First-principles data

r2SCAN-D4//ωB97X-D3(BJ) predicts that the gas-phase dissociative electron attachment e⁻ + Mg(OMe)2 → Mg(OMe) + OCH3⁻ (remark: not checked against measurements) has a thermochemical threshold energy at 0 K of 2.36 eV.
r2SCAN+rVV10//rev-vdW-DF2 gives MoSi₂(s) formation via MoCl₅(g) + 13/4 SiH₃N(CH₃)₂(g) → MoSi₂(s) + 5/4 SiCl₄(g) + 13/4 CH₃NCH₂(g) + 13/2 H₂(g) (remark: this method missed its lab check, putting depositions too far uphill) an electronic reaction energy of 0.10 eV, a reaction free energy with each gas at 1 bar (200 °C) of -4.32 eV, a reaction free energy with each gas at 1 bar (300 °C) of -5.08 eV and a reaction free energy with each gas at 1 bar (400 °C) of -5.85 eV.